First-principles data

a free-standing (111) film of 6 cation layers cut from polar orthorhombic (Pca21) ZrO2, polar axis c, with 1 × (OH⁻ added on the positive face and H⁺ added on the negative face), doped with 1 Ti for Zr per 46 Å² cell, dopants in the outermost cation layer at the polarization's negative face
functional: LDA on r2SCAN+rVV10 geometries
remark: not checked against measurements; sensitive to the arrangement of H
ΔE_vac(doped) − ΔE_vac(undoped) with ΔE_vac taken as positive minus negative polar face: -0.11 eV

free-standing wz-GaN(0001) (bulk space group P6_3mc, thickness of 7 cation layers), 2×2 supercell, 3 × (OH⁻ on the +P face, H⁺ on the −P face), 1 In_Ga per 35 Å² cell in the outermost −P cation layer
functional: PBEsol on r2SCAN+rVV10 geometries
remark: not checked against measurements; sensitive to the arrangement of H
ΔE_vac(doped) − ΔE_vac(undoped) with ΔE_vac taken as positive minus negative polar face: 0.02 eV